Computed values

formula & case & method & remark & in-plane surface stress τ in the direction of the 5.01 Å cell vector (positive in tension) [N/m] & tension-positive surface stress at right angles to the cell's 5.01 Å side [N/m] & magnitude of the surface shear stress along the 5.01 Å cell edge [N/m] \\
\hline
vacuum-separated HfO$_2$ (101) slab containing 6 cation planes and constructed from the non-centrosymmetric orthorhombic structure (space group Pca2_1) & P ∥ c, 1×2 cell, 1 O²⁻ moved (P− face → P+ face) per 73 Å² & r²SCAN+rVV10 & not checked against measurements & -1.92 & 4.88 & 0.23 \\